Computed values

crystal & space group & case & method & calculated max. energy gap near E$_F$ [eV] & calculated HOMO-LUMO energy gap ΔE$_{HL}$ [eV] \\
\hline
cubic K$_2$Pb$_2$O$_3$ & I2$_1$3 & Sn$_{Pb}$ defect, 1 out of 8 & HSE06 & 2.215 & 2.215 \\